Relaxed structures from a DFT study of the reaction Si-O + H2S → Si-SH + H-O of one molecule with one Si-O bond in organosilicate glass (SiCOH) with CH2 as a quarter of its bridges (modelled as Si32C16O48H32)

They can include metastable forms, forms that only their symmetry keeps from distorting, and reference structures, such as a clean host or a free molecule. Many lattices were held, and may come from another functional. Learned potentials proposed many of the starting structures, and made any amorphous part.

A cell of the film with the gas or its products, at a minimum along the reaction's path (16 C, 34 H, 48 O, 1 S and 32 Si atoms), relaxed in r2SCAN+rVV10:
131
Lattice="12.08 0.0068 0.0927 0.0092 11.5785 -0.2185 0.0942 -0.2168 11.8765" pbc="T T T"
O 9.32 9.788 -0.109
O 8.823 7.202 0.032
O 11.447 1.324 0.129
O 8.543 0.685 0.209
H 10.203 3.946 0.334
O 2.405 2.1 0.399
H 1.259 9.638 0.389
C 6.62 5.544 0.474
Si 8.482 5.706 0.656
O 11.22 8.053 0.736
H 3.861 6.778 0.818
Si 3.297 0.893 1.019
Si 1.526 3.322 1.012
O 4.766 1.418 1.384
C 1.484 9.376 1.422
H 2.514 9.002 1.453
Si 11.437 1.47 1.746
Si 8.284 1.079 1.775
O 7.181 2.293 1.755
Si 0.294 8.019 1.816
O 0.342 2.732 1.942
O 2.434 4.273 1.907
C 4.012 6.526 1.878
O 1.097 6.586 1.85
H 6.843 10.74 1.918
Si 5.55 5.462 2.002
O 5.193 3.894 2.311
O 12.039 0.101 2.377
O 2.604 0.322 2.369
Si 5.679 2.355 2.383
Si 2.413 5.797 2.439
C 9.118 5.849 2.419
H 9.697 6.78 2.413
H 4.235 7.469 2.395
Si 1.351 10.905 2.426
C 9.817 1.8 2.518
H 9.659 2.885 2.538
C 7.598 11.24 2.547
H 9.842 5.058 2.655
H 8.384 10.495 2.734
O 6.383 6.056 3.287
H 10.784 9.004 3.527
H 9.891 1.486 3.569
C 11.653 8.332 3.598
Si 7.916 5.923 3.827
O 1.318 10.555 4.014
C 5.672 1.66 4.096
O 2.267 5.625 4.05
H 11.307 7.394 4.053
H 4.832 10.246 4.177
Si 6.754 0.146 4.373
H 4.644 1.435 4.41
O 8.088 4.483 4.614
O 2.189 8.155 4.619
H 7.913 8.263 4.625
Si 0.848 9.114 4.627
H 6.249 9.352 4.686
H 6.019 2.457 4.77
C 5.727 10.307 4.82
C 8.187 7.298 5.065
Si 2.278 6.664 5.272
H 9.274 7.357 5.251
O 7.98 0.461 5.455
Si 8.395 4.205 6.176
O 3.57 6.385 6.165
O 0.954 6.499 6.206
H 0.574 1.838 6.316
O 10.006 4.067 6.417
C 0.229 9.276 6.359
H 11.289 9.688 6.444
H 0.848 3.579 6.458
Si 5.058 10.379 6.529
O 7.712 2.806 6.629
O 3.862 9.28 6.703
Si 8.357 1.32 6.767
Si 7.499 7.004 6.777
H 0.862 9.991 6.903
O 4.386 0.282 7.032
O 9.967 1.514 6.96
C 0.447 2.701 6.983
O 7.778 5.41 7.039
O 5.89 7.203 6.957
Si 0.299 7.624 7.196
Si 10.716 2.927 7.357
Si 4.555 6.433 7.438
H 3.348 9.452 7.506
O 10.918 7.064 7.648
H 8.606 9.004 7.655
O 6.162 10.202 7.745
O 7.835 0.62 8.108
S 5.085 4.48 8.063
C 8.328 8.03 8.076
O 2.898 1.91 8.406
Si 3.931 0.685 8.545
H 3.835 4.25 8.511
O 1.243 7.773 8.504
Si 1.391 2.488 8.553
O 3.805 7.144 8.701
Si 9.777 7.192 8.798
Si 6.795 11.321 8.763
O 10.369 3.308 8.92
H 7.587 8.229 8.858
O 3.114 10.964 8.934
H 10.609 10.442 9.035
H 9.981 0.504 9.231
O 1.634 3.986 9.153
O 9.291 5.716 9.27
H 5.858 1.928 9.438
Si 2.452 7.465 9.52
C 5.456 0.914 9.569
O 0.563 1.527 9.564
C 10.396 11.307 9.675
O 7.651 10.584 9.942
Si 10.183 4.558 9.964
O 10.481 7.974 10.051
O 11.629 5.303 10.17
Si 1.078 4.899 10.366
O 2.722 8.808 10.393
Si 2.565 10.421 10.362
O 2.02 6.222 10.483
O 1.001 10.817 10.537
Si 11.943 0.412 10.601
H 5.249 0.784 10.635
Si 9.013 10.856 10.832
H 8.763 3.264 11.489
C 9.465 4.102 11.596
Si 10.058 8.083 11.616
O 3.457 11.078 11.554
O 1.046 3.997 11.688
H 6.479 4.46 11.72
H 6.418 6.209 11.765

A cell of the film after the reaction (16 C, 34 H, 48 O, 1 S and 32 Si atoms), relaxed in r2SCAN+rVV10:
131
Lattice="12.08 0.0068 0.0927 0.0092 11.5785 -0.2185 0.0942 -0.2168 11.8765" pbc="T T T"
O 8.813 7.214 0.022
O 11.456 1.293 0.148
O 8.537 0.7 0.161
H 10.229 3.97 0.345
O 2.407 2.091 0.409
H 1.212 9.671 0.399
C 6.628 5.54 0.453
Si 8.486 5.716 0.647
H 3.858 6.775 0.786
O 11.197 8.059 0.753
Si 3.284 0.873 1.029
Si 1.524 3.314 1.012
O 4.757 1.386 1.4
H 2.492 9.03 1.426
C 1.457 9.392 1.423
Si 8.281 1.101 1.723
O 7.168 2.307 1.693
Si 11.434 1.469 1.76
C 4.014 6.528 1.848
O 1.103 6.593 1.824
Si 0.29 8.019 1.812
O 2.426 4.274 1.908
H 6.85 10.759 1.899
O 0.346 2.726 1.95
Si 5.547 5.455 1.97
O 5.169 3.89 2.257
O 12.015 0.111 2.44
O 2.586 0.322 2.387
Si 5.678 2.359 2.351
Si 2.416 5.804 2.412
C 9.112 5.88 2.413
H 9.662 6.829 2.404
H 4.242 7.474 2.357
Si 1.334 10.907 2.449
C 9.8 1.831 2.483
H 9.657 2.919 2.465
C 7.614 11.268 2.509
H 9.859 5.112 2.654
H 8.405 10.528 2.693
O 6.371 6.024 3.274
H 9.838 1.548 3.544
C 11.69 8.288 3.623
H 10.814 8.954 3.583
Si 7.905 5.922 3.816
O 2.265 5.663 4.029
O 1.332 10.524 4.034
C 5.734 1.719 4.081
H 11.356 7.338 4.063
H 4.848 10.374 4.132
Si 6.795 0.19 4.342
H 4.721 1.531 4.462
O 8.114 4.481 4.595
H 7.814 8.251 4.633
H 6.229 9.409 4.602
H 6.138 2.532 4.701
Si 0.85 9.098 4.668
O 2.242 8.176 4.752
C 5.745 10.378 4.778
C 8.14 7.297 5.062
H 9.225 7.405 5.231
Si 2.255 6.621 5.306
O 8.036 0.479 5.415
H 3.458 8.943 5.838
Si 8.455 4.189 6.144
O 3.522 6.322 6.224
O 0.894 6.47 6.176
H 0.605 1.815 6.334
O 10.061 4.034 6.373
C 0.23 9.258 6.395
H 0.87 3.557 6.467
H 11.302 9.696 6.498
Si 5.061 10.368 6.494
O 7.749 2.807 6.62
O 3.943 9.201 6.641
Si 8.383 1.311 6.752
Si 7.49 6.973 6.783
H 0.895 9.938 6.947
O 4.36 0.247 7.021
O 9.987 1.497 6.978
C 0.472 2.681 6.995
O 7.859 5.39 7.032
O 5.879 7.077 6.989
Si 0.277 7.59 7.207
Si 10.746 2.911 7.357
Si 4.528 6.35 7.492
O 10.885 7.051 7.645
H 8.573 8.987 7.66
O 6.148 10.168 7.718
H 6.247 4.52 7.962
O 7.817 0.594 8.065
S 4.922 4.366 8.13
C 8.301 8.013 8.082
O 2.905 1.892 8.404
Si 3.92 0.654 8.539
O 1.233 7.68 8.502
Si 1.415 2.487 8.568
O 3.815 7.102 8.742
Si 6.789 11.29 8.731
Si 9.757 7.186 8.807
O 10.371 3.321 8.906
H 7.555 8.209 8.861
H 10.627 10.46 9.012
O 3.103 10.972 8.959
H 9.994 0.52 9.219
O 1.637 3.99 9.154
O 9.28 5.713 9.294
H 5.855 1.889 9.469
Si 2.452 7.448 9.528
C 5.457 0.871 9.556
O 0.574 1.54 9.589
C 10.407 11.319 9.659
O 7.667 10.562 9.902
Si 10.195 4.558 9.967
O 10.475 7.978 10.047
O 11.636 5.305 10.17
Si 1.087 4.895 10.37
O 2.695 8.793 10.397
Si 2.556 10.407 10.36
O 2.019 6.219 10.516
O 0.989 10.8 10.539
Si 11.952 0.41 10.604
H 5.24 0.7 10.615
Si 9.018 10.859 10.8
H 8.79 3.26 11.514
C 9.485 4.106 11.605
Si 10.051 8.094 11.613
O 3.433 11.048 11.578
O 1.036 3.983 11.689
H 6.495 4.446 11.709
H 6.422 6.196 11.732
O 9.416 9.586 11.757

A cell of the film with the gas or its products, at a minimum along the reaction's path (16 C, 34 H, 48 O, 1 S and 32 Si atoms), relaxed in r2SCAN+rVV10:
131
Lattice="11.7516 0.0653 0.281 0.067 12.158 -0.0849 0.2799 -0.0834 11.991" pbc="T T T"
H 5.118 3.327 0.124
H 4.834 7.987 0.137
C 4.529 11.697 0.172
H 5.072 0.448 0.353
O 1.933 0.623 0.611
Si 2.844 6.59 0.562
C 4.617 7.079 0.715
Si 8.203 7.246 0.685
C 5.267 4.065 0.927
O 7.327 10.524 0.879
Si 1.679 2.16 1.041
O 0.183 10.889 1.11
O 1.806 7.698 1.17
H 6.121 3.718 1.52
O 2.711 5.228 1.476
O 9.462 6.674 1.533
Si 10.333 11.181 1.509
O 7.222 8.086 1.698
H 9.425 1.337 1.752
O 0.295 2.247 1.836
H 4.797 7.318 1.767
O 2.933 2.651 1.94
Si 4.22 11.028 1.871
Si 3.729 4.066 1.981
O 2.7 10.502 1.996
Si 6.799 9.593 2.095
O 5.207 9.766 2.221
O 9.792 9.901 2.387
Si 1.151 10.731 2.428
C 9.837 0.609 2.463
Si 1.192 7.797 2.673
Si 10.102 6.523 3.032
O 11.692 6.847 3.024
O 4.511 12.145 3.011
H 6.848 6.902 3.101
O 0.704 9.291 3.068
H 9.045 0.396 3.194
Si 11.317 1.405 3.292
H 5.601 5.472 3.403
O 9.919 4.972 3.506
S 6.921 5.638 3.532
O 7.499 9.875 3.535
C 0.759 0.013 3.624
O 4.08 4.306 3.561
O 2.388 7.422 3.701
Si 9.084 9.482 3.785
H 1.7 0.52 3.876
C 9.336 7.712 4.228
H 0.445 11.798 4.501
Si 4.524 0.422 4.645
H 8.392 7.323 4.624
O 3.977 1.957 4.724
C 11.059 2.562 4.727
H 0.357 2.774 4.651
H 6.976 0.705 4.891
O 6.182 3.327 4.92
Si 4.561 3.441 4.852
Si 10.089 4.126 4.891
H 4.963 6.917 4.853
O 9.605 10.408 5.02
H 10.037 7.693 5.073
Si 2.566 7.097 5.277
H 6.466 11.283 5.33
C 6.177 0.201 5.446
O 1.694 5.742 5.521
O 3.509 11.766 5.487
H 10.762 1.95 5.591
O 8.661 3.751 5.564
C 4.335 6.987 5.746
O 10.84 5.169 5.914
Si 7.165 3.718 6.197
O 4.113 4.199 6.206
H 4.595 7.932 6.242
O 1.922 8.254 6.236
Si 0.466 5.271 6.468
H 7.123 6.177 6.488
Si 10.118 10.164 6.54
O 11.139 8.907 6.619
Si 4.78 5.571 6.845
O 1.987 1.387 6.934
O 10.936 11.512 6.949
Si 3.115 0.225 7.048
O 0.885 3.803 6.992
C 6.628 5.328 6.972
Si 6.104 0.8 7.22
Si 0.634 8.27 7.22
H 7.853 9.453 7.191
C 6.984 2.408 7.509
O 4.505 0.856 7.617
Si 0.965 2.38 7.694
C 8.732 9.836 7.726
C 0.26 6.548 7.797
H 7.994 2.136 7.854
O 2.616 11.193 7.884
O 11.233 1.773 8.011
H 6.928 5.323 8.029
O 6.856 11.889 8.178
O 4.072 5.788 8.3
Si 10.852 0.251 8.392
H 6.501 2.872 8.383
H 9.078 9.018 8.373
H 11.015 6.555 8.532
O 0.924 9.259 8.48
H 0.987 6.315 8.587
Si 8.201 11.253 8.793
O 9.346 0.199 8.978
Si 1.526 10.693 8.982
O 1.424 2.602 9.212
O 12.027 11.815 9.334
O 3.763 3.653 9.849
Si 4.033 5.262 9.831
O 3.308 1.102 10.331
Si 2.636 2.576 10.255
H 2.566 7.15 10.291
O 7.903 10.776 10.315
H 8.466 8.028 10.427
H 3.177 9.785 10.427
O 5.513 5.476 10.487
C 2.39 10.537 10.592
H 1.761 5.636 10.716
C 2.718 6.172 10.773
H 10.067 8.245 11.134
C 8.993 8.342 11.339
Si 3.209 12.032 11.336
H 1.715 10.124 11.351
Si 8.628 10.153 11.622
H 5.405 10.914 11.568
O 1.963 2.973 11.678
O 9.994 10.958 11.996
Si 5.958 5.607 12.072
O 7.559 5.959 12.086

A cell of the film with the gas or its products, at a minimum along the reaction's path (16 C, 34 H, 48 O, 1 S and 32 Si atoms), relaxed in r2SCAN+rVV10:
131
Lattice="11.7516 0.0653 0.281 0.067 12.158 -0.0849 0.2799 -0.0834 11.991" pbc="T T T"
C 4.525 11.673 0.184
H 5.092 0.406 0.362
Si 2.844 6.599 0.539
O 1.945 0.638 0.628
C 4.613 7.11 0.651
Si 8.191 7.261 0.703
C 5.269 4.083 0.835
O 7.291 10.505 0.914
Si 1.704 2.179 1.052
O 0.16 10.924 1.113
O 1.797 7.695 1.155
H 6.141 3.681 1.363
O 2.747 5.248 1.473
O 9.483 6.699 1.514
Si 10.31 11.23 1.527
H 4.808 7.376 1.693
O 7.203 8.052 1.746
H 9.442 1.401 1.757
O 0.33 2.273 1.864
O 2.972 2.673 1.929
Si 3.777 4.084 1.95
Si 4.209 11.01 1.886
O 2.679 10.51 2.01
Si 6.773 9.558 2.128
O 5.178 9.737 2.245
O 9.77 9.965 2.42
Si 1.127 10.739 2.43
C 9.838 0.668 2.471
Si 1.178 7.796 2.656
Si 10.09 6.549 3.027
O 11.69 6.829 3.022
O 0.675 9.288 3.042
O 4.516 12.129 3.02
H 5.705 5.853 3.099
H 9.04 0.468 3.2
Si 11.328 1.434 3.306
S 7.024 5.702 3.25
O 4.186 4.316 3.516
H 6.905 4.402 3.545
O 9.867 4.999 3.516
C 0.737 0.013 3.641
O 7.473 9.874 3.561
O 2.374 7.437 3.688
Si 9.064 9.511 3.808
H 1.682 0.496 3.922
C 9.35 7.746 4.23
H 0.395 11.793 4.505
Si 4.521 0.431 4.647
H 8.402 7.345 4.605
O 3.972 1.968 4.691
C 11.065 2.597 4.736
H 0.359 2.819 4.662
Si 4.576 3.442 4.825
H 4.942 6.869 4.798
H 6.975 0.707 4.906
Si 10.081 4.153 4.898
O 6.191 3.277 4.962
H 10.051 7.725 5.074
O 9.563 10.434 5.056
Si 2.558 7.11 5.261
H 6.454 11.295 5.353
C 6.17 0.214 5.461
O 1.686 5.756 5.518
O 3.502 11.788 5.498
H 10.768 1.987 5.602
O 8.65 3.765 5.566
C 4.334 6.983 5.702
O 10.829 5.197 5.917
Si 7.168 3.71 6.232
O 4.101 4.206 6.167
H 4.628 7.935 6.163
O 1.928 8.268 6.228
H 7.094 6.166 6.397
Si 0.458 5.296 6.472
O 11.147 8.946 6.615
Si 10.106 10.189 6.564
Si 4.761 5.575 6.814
O 1.978 1.417 6.927
C 6.612 5.342 6.937
O 0.865 3.83 7.011
O 10.917 11.545 6.965
Si 3.107 0.257 7.053
Si 6.101 0.812 7.236
Si 0.639 8.298 7.213
H 7.883 9.406 7.278
C 6.997 2.412 7.549
O 4.499 0.888 7.622
Si 0.959 2.402 7.703
C 0.255 6.579 7.793
C 8.753 9.846 7.782
H 8.003 2.13 7.893
O 2.609 11.233 7.898
O 11.227 1.795 8.034
H 6.933 5.401 7.986
O 6.848 11.89 8.186
O 4.04 5.783 8.262
Si 10.838 0.275 8.413
H 6.515 2.876 8.423
H 9.148 9.066 8.448
H 11.009 6.592 8.528
O 0.934 9.282 8.475
H 0.981 6.345 8.584
Si 8.191 11.27 8.825
O 9.332 0.223 9.006
Si 1.521 10.717 8.99
O 1.437 2.608 9.218
O 12.014 11.83 9.35
O 3.773 3.662 9.848
Si 4.023 5.274 9.801
O 3.323 1.113 10.35
Si 2.647 2.585 10.262
H 2.542 7.149 10.276
O 7.874 10.808 10.348
O 5.512 5.519 10.424
H 3.154 9.791 10.447
H 8.48 8.058 10.451
C 2.376 10.555 10.603
H 1.754 5.626 10.699
C 2.706 6.171 10.753
H 10.066 8.289 11.189
C 8.986 8.377 11.372
H 1.69 10.154 11.358
Si 3.212 12.04 11.351
H 5.379 10.873 11.578
O 1.97 2.984 11.684
Si 8.598 10.177 11.655
H 5.335 3.3 12.003
Si 5.966 5.642 12.009
O 7.565 5.998 12.02
H 5.094 7.926 12.042
O 9.951 11.008 12.024

A cell of the film with the gas or its products, at a minimum along the reaction's path (16 C, 34 H, 48 O, 1 S and 32 Si atoms), relaxed in r2SCAN+rVV10:
131
Lattice="11.7516 0.0653 0.281 0.067 12.158 -0.0849 0.2799 -0.0834 11.991" pbc="T T T"
H 4.732 7.959 0.102
O 7.117 5.908 0.195
C 4.526 11.782 0.196
H 5.044 0.546 0.405
Si 2.684 6.637 0.438
O 1.872 0.622 0.575
C 4.467 7.057 0.672
C 4.963 4.014 0.847
Si 8.055 7.116 0.773
O 7.277 10.364 0.893
Si 1.496 2.125 1.03
O 1.658 7.727 1.104
O 0.17 10.822 1.183
O 2.446 5.24 1.278
H 5.792 3.534 1.373
O 9.351 6.565 1.578
Si 10.307 11.029 1.592
H 4.615 7.305 1.728
H 9.267 1.139 1.845
O 0.078 2.122 1.762
O 7.094 7.922 1.829
Si 3.436 4.111 1.896
Si 4.269 11.073 1.902
O 2.635 2.708 2.03
Si 6.713 9.467 2.123
O 2.723 10.648 2.095
O 5.124 9.698 2.173
O 9.782 9.738 2.465
Si 1.157 10.733 2.496
C 9.738 0.442 2.551
Si 1.138 7.772 2.652
H 5.62 5.917 2.914
O 4.803 12.117 3.016
Si 10.004 6.476 3.078
O 11.586 6.884 3.052
O 0.784 9.274 3.14
H 8.976 0.185 3.299
Si 11.201 1.331 3.313
O 3.748 4.54 3.486
S 6.529 5.112 3.48
O 7.419 9.838 3.539
O 9.835 4.924 3.565
O 2.406 7.299 3.572
C 0.694 0.002 3.675
Si 8.976 9.381 3.833
H 1.62 0.522 3.956
H 2.986 4.676 4.089
O 4.688 2.289 4.158
C 9.113 7.596 4.253
H 8.103 7.184 4.378
Si 4.889 0.712 4.527
H 0.353 11.784 4.54
Si 5.299 3.736 4.608
C 11.011 2.522 4.739
H 0.331 2.632 4.668
H 5.22 7.106 4.828
H 7.323 0.75 5.018
Si 10.22 4.18 4.965
O 9.508 10.312 5.056
Si 2.76 7.139 5.153
H 9.634 7.483 5.213
O 6.704 3.194 5.295
H 6.6 11.417 5.446
O 3.652 0.16 5.462
C 6.429 0.355 5.513
O 2.058 5.696 5.53
H 10.678 1.922 5.597
O 11.225 5.281 5.65
C 4.529 7.143 5.679
O 4.501 4.355 5.904
O 9.021 4.023 6.048
O 2.028 8.306 6.014
H 4.703 8.099 6.191
Si 0.714 5.328 6.384
O 11.232 8.92 6.526
Si 10.143 10.119 6.531
Si 7.494 3.804 6.579
H 7.358 6.245 6.592
Si 4.971 5.676 6.76
O 10.934 11.504 6.869
Si 3.355 0.481 7.024
O 2.187 1.597 7.046
O 0.934 3.867 7.01
C 6.794 5.465 7.123
Si 0.79 8.339 7.059
Si 6.35 0.928 7.31
H 7.987 9.292 7.383
O 4.741 1.032 7.674
Si 0.992 2.443 7.708
C 0.463 6.629 7.669
O 2.862 11.332 7.724
C 8.872 9.768 7.826
O 11.304 1.757 7.868
C 7.278 2.468 7.854
H 6.98 5.609 8.197
O 4.1 5.742 8.155
O 7.03 11.891 8.186
Si 10.955 0.24 8.308
H 8.244 2.142 8.261
O 1.178 9.352 8.267
H 11.211 6.61 8.385
H 1.183 6.417 8.468
H 9.317 9.024 8.502
H 6.719 2.867 8.716
Si 1.759 10.782 8.797
Si 8.335 11.218 8.846
O 0.481 11.8 8.877
O 9.514 0.133 9.039
O 1.263 2.639 9.274
Si 3.965 5.323 9.717
O 3.59 3.743 9.826
H 2.586 7.319 10.159
O 3.267 1.196 10.338
Si 2.514 2.635 10.274
O 5.423 5.491 10.44
H 3.296 9.848 10.4
O 7.975 10.735 10.353
H 1.677 5.838 10.471
H 8.252 7.899 10.502
C 2.497 10.6 10.473
C 2.657 6.316 10.607
H 9.894 7.999 11.136
H 1.734 10.181 11.147
Si 3.149 -0.063 11.405
C 8.84 8.184 11.386
H 5.432 11.033 11.581
O 1.835 2.982 11.703
Si 8.606 10.016 11.663
H 4.97 3.265 12.004
Si 5.786 5.557 12.052
O 9.992 10.764 12.074

A cell of the film after the reaction (16 C, 34 H, 48 O, 1 S and 32 Si atoms), relaxed in r2SCAN+rVV10:
131
Lattice="11.7516 0.0653 0.281 0.067 12.158 -0.0849 0.2799 -0.0834 11.991" pbc="T T T"
O 7.135 5.897 0.184
H 4.769 7.944 0.167
C 4.534 11.788 0.207
H 5.045 0.556 0.422
Si 2.709 6.632 0.449
O 1.878 0.624 0.578
C 4.491 7.027 0.705
C 4.954 3.978 0.815
Si 8.059 7.11 0.768
O 7.285 10.369 0.887
Si 1.507 2.127 1.039
O 1.675 7.714 1.12
O 0.176 10.817 1.185
H 5.771 3.452 1.315
O 2.452 5.226 1.266
O 9.339 6.543 1.593
Si 10.314 11.03 1.589
H 9.279 1.14 1.839
O 0.083 2.122 1.764
H 4.659 7.215 1.77
O 7.11 7.932 1.815
Si 3.448 4.105 1.892
Si 4.274 11.073 1.909
O 2.639 2.704 2.048
Si 6.716 9.469 2.114
O 2.728 10.65 2.103
O 5.127 9.695 2.166
C 9.744 0.444 2.549
O 9.786 9.738 2.459
Si 1.161 10.726 2.5
Si 1.143 7.759 2.662
O 4.813 12.108 3.03
Si 10 6.484 3.089
O 11.58 6.879 3.053
O 0.791 9.264 3.141
H 8.978 0.189 3.292
Si 11.209 1.33 3.314
S 6.353 5.198 3.363
O 3.765 4.554 3.471
H 7.604 4.735 3.516
O 7.419 9.848 3.531
O 9.798 4.934 3.603
O 2.385 7.267 3.6
C 0.694 -0.004 3.679
Si 8.974 9.394 3.826
H 1.622 0.511 3.966
O 4.747 2.293 4.146
H 3.007 4.665 4.08
C 9.101 7.607 4.254
H 8.083 7.208 4.364
Si 4.902 0.716 4.532
H 0.347 11.779 4.542
Si 5.371 3.729 4.605
C 11.027 2.525 4.742
H 0.349 2.631 4.665
H 5.211 7.108 4.808
H 7.33 0.735 5.046
Si 10.245 4.184 4.99
O 9.511 10.331 5.043
Si 2.766 7.134 5.177
H 9.606 7.493 5.223
O 6.777 3.206 5.288
O 3.646 0.199 5.459
C 6.429 0.354 5.538
H 6.591 11.416 5.484
H 10.697 1.924 5.601
O 11.267 5.293 5.631
O 2.086 5.695 5.601
C 4.541 7.146 5.676
O 4.557 4.351 5.89
O 2.031 8.313 6.023
O 9.069 4.03 6.099
H 4.723 8.101 6.185
Si 0.716 5.349 6.416
O 11.234 8.952 6.521
Si 10.136 10.142 6.522
Si 7.527 3.814 6.598
H 7.384 6.253 6.564
Si 4.997 5.68 6.752
O 10.917 11.53 6.868
Si 3.339 0.523 7.019
O 2.17 1.64 7.028
O 0.891 3.901 7.082
C 6.824 5.482 7.112
Si 0.788 8.364 7.059
Si 6.337 0.946 7.33
H 7.962 9.332 7.342
O 4.725 1.068 7.675
Si 0.975 2.455 7.73
C 0.431 6.664 7.677
O 2.842 11.377 7.719
C 8.849 9.788 7.802
O 11.287 1.772 7.882
C 7.273 2.484 7.872
H 7.015 5.648 8.181
O 4.133 5.74 8.15
O 7.004 11.911 8.217
Si 10.938 0.254 8.315
H 8.231 2.148 8.29
O 1.181 9.377 8.264
H 11.166 6.659 8.364
H 1.125 6.452 8.5
H 9.274 9.027 8.472
H 6.709 2.892 8.726
Si 1.752 10.809 8.797
Si 8.319 11.226 8.847
O 0.461 11.81 8.885
O 9.496 0.143 9.042
O 1.263 2.598 9.298
Si 3.984 5.331 9.715
O 3.575 3.757 9.809
H 2.633 7.346 10.172
Si 2.525 2.638 10.284
O 7.979 10.72 10.349
O 3.299 1.211 10.354
O 5.44 5.479 10.444
H 3.31 9.872 10.373
H 1.702 5.876 10.466
H 8.288 7.892 10.497
C 2.507 10.619 10.465
C 2.688 6.338 10.609
H 9.921 8.001 11.149
H 1.755 10.186 11.141
Si 3.162 -0.054 11.411
C 8.864 8.18 11.389
H 5.446 11.044 11.594
O 1.852 2.986 11.714
Si 8.615 10.012 11.661
H 4.923 3.262 11.958
Si 5.801 5.534 12.062
O 9.999 10.768 12.07

A cell of the film with the gas or its products, at a minimum along the reaction's path (16 C, 34 H, 48 O, 1 S and 32 Si atoms), relaxed in r2SCAN+rVV10:
131
Lattice="11.7516 0.0653 0.281 0.067 12.158 -0.0849 0.2799 -0.0834 11.991" pbc="T T T"
H 4.756 7.989 0.122
C 4.502 11.644 0.143
H 5.09 3.302 0.162
O 7.187 5.99 0.157
H 5.112 0.347 0.297
Si 2.753 6.598 0.533
O 1.945 0.647 0.621
C 4.526 7.082 0.697
Si 8.092 7.209 0.739
C 5.189 4.072 0.94
O 7.213 10.417 0.879
Si 1.646 2.179 1.048
O 1.676 7.673 1.142
O 0.112 10.87 1.116
O 2.626 5.242 1.453
O 9.391 6.643 1.528
Si 10.256 11.12 1.546
H 6.04 3.776 1.567
H 9.32 1.267 1.793
O 0.221 2.214 1.776
H 4.711 7.299 1.754
O 7.127 7.978 1.822
Si 4.178 11.013 1.857
O 2.835 2.708 2.014
Si 3.662 4.112 1.994
O 2.648 10.514 1.977
Si 6.7 9.51 2.126
O 5.112 9.723 2.246
O 9.732 9.832 2.425
Si 1.104 10.725 2.42
C 9.774 0.557 2.498
Si 1.104 7.786 2.663
Si 9.996 6.504 3.041
O 4.506 12.155 2.966
O 11.575 6.876 3.08
O 0.667 9.291 3.074
H 9.016 0.347 3.265
Si 11.274 1.386 3.263
O 4.101 4.425 3.535
O 9.817 4.946 3.492
O 7.413 9.889 3.538
C 0.721 0.009 3.607
O 2.326 7.392 3.651
Si 8.971 9.424 3.805
H 1.664 0.51 3.864
C 9.075 7.621 4.195
H 8.047 7.242 4.27
H 0.394 11.802 4.483
Si 4.57 0.472 4.587
O 4.14 2.039 4.644
H 0.367 2.771 4.576
C 11.062 2.562 4.689
H 4.941 6.668 4.665
H 7.017 0.728 4.844
Si 4.658 3.549 4.777
O 6.288 3.566 4.801
Si 10.105 4.126 4.872
O 9.528 10.311 5.046
Si 2.604 7.061 5.209
H 9.544 7.486 5.179
H 6.51 11.302 5.272
C 6.216 0.218 5.393
O 3.526 11.856 5.434
O 1.768 5.698 5.509
H 10.789 1.963 5.569
O 8.722 3.771 5.636
C 4.397 6.93 5.583
O 10.909 5.187 5.833
H 4.765 7.912 5.906
Si 7.193 3.794 6.168
O 4.207 4.202 6.192
O 2.006 8.214 6.21
Si 0.509 5.262 6.431
H 7.153 6.262 6.435
Si 10.129 10.107 6.537
O 11.199 8.888 6.553
Si 4.824 5.606 6.81
C 6.678 5.411 6.942
O 10.916 11.491 6.895
Si 3.156 0.244 7.024
O 2.042 1.417 6.957
O 0.887 3.798 6.992
Si 6.15 0.809 7.168
Si 0.691 8.255 7.165
H 7.948 9.286 7.356
C 6.935 2.465 7.455
O 4.562 0.816 7.608
Si 0.966 2.375 7.69
C 0.293 6.545 7.749
C 8.819 9.782 7.805
O 2.666 11.185 7.838
O 11.245 1.749 7.937
H 7.932 2.259 7.875
H 7.006 5.437 7.99
O 6.94 11.899 8.107
H 4.122 8.713 8.192
Si 10.865 0.232 8.336
H 6.364 2.918 8.281
O 4.085 5.838 8.252
O 0.988 9.25 8.421
H 11.04 6.563 8.467
H 9.249 9.054 8.509
H 1.005 6.306 8.551
H 5.279 10.158 8.784
Si 8.242 11.239 8.794
S 5.253 8.818 8.912
Si 1.563 10.692 8.933
O 9.385 0.181 8.985
O 0.308 11.74 8.975
O 1.358 2.574 9.233
O 3.686 3.685 9.77
Si 3.987 5.289 9.783
Si 2.602 2.59 10.245
O 3.302 1.126 10.328
H 2.528 7.188 10.263
O 7.869 10.786 10.313
O 5.456 5.464 10.472
H 8.258 7.973 10.479
H 3.067 9.757 10.547
H 1.704 5.671 10.638
C 2.329 10.572 10.589
C 2.664 6.197 10.724
H 9.9 8.145 11.105
H 1.56 10.265 11.31
Si 3.189 12.047 11.327
C 8.84 8.289 11.357
H 5.308 10.803 11.543
Si 8.533 10.104 11.632
O 1.97 2.992 11.684
O 9.901 10.89 12.04
Si 5.86 5.6 12.064
